Calculated properties

ZrTi₂SiO₈ (space group Cmmm, #65), (100) surface plane, slab thickness = 9.5 Å | DFT (PBEsol) | surface formation energy 1.1 J/m^2